Computed values

r2SCAN+rVV10 gives a free-standing (101) film of 6 cation layers cut from tetragonal (P42/nmc) ZrO2 (indexed on a 3.6 × 3.6 × 5.2 Å cell, bare, doped with 1 La for Zr and 1 F for O per 45 Å² cell, dopants in the outermost cation layer) (remark: not checked against measurements) an E_sol(La), hexagonal La2O3 and HF consumed, monoclinic ZrO2 and H2O released of -2.761 eV per La and a ΔE_vac(doped) − ΔE_vac(undoped) with ΔE_vac taken as dopant-side face minus far face of -0.42 eV. PBEsol on r2SCAN+rVV10 geometries predicts that a freestanding (001)-oriented antipolar Pbca Hf0.5Zr0.5O2 thin film with a thickness of 6 cation layers (Miller indices for a 10.0 × 5.2 × 5.1 Å cell, alternating Hf and Zr planes, unpassivated, 2 La_Hf + 1 V_O per 53 Å² cell, dopants in the subsurface cation layer) (remark: not checked against measurements) has an energy to incorporate lanthanum from hexagonal La2O3 while expelling monoclinic HfO2 of -0.380 eV per La and a ΔE_vac(doped) − ΔE_vac(undoped) with ΔE_vac taken as dopant-side face minus far face of 1.18 eV. r2SCAN+rVV10 predicts that anatase TiO2 (101) (bulk I41/amd, free-standing slab, 6 cation layers) (unpassivated slab, 2×1 in-plane supercell, 1 La in place of Ti and 1 H interstitial per 39 Å², dopants mid-slab) (remark: not checked against measurements) has a solution energy (taking up hexagonal La2O3 and H2O and giving off rutile TiO2) of 1.427 eV per La and a size of the change in the vacuum-level discontinuity caused by doping of 0.12 eV. r2SCAN+rVV10 gives a free-standing (-111) film of 6 cation layers cut from monoclinic (P21/c) HfO2 (with 2 H2O taken up on each face, doped with 2 La for Hf and 1 O vacancy per 44 Å² cell, dopants in the middle layers) (remark: not checked against measurements) an energy to incorporate lanthanum from hexagonal La2O3 while expelling monoclinic HfO2 of 1.065 eV per La.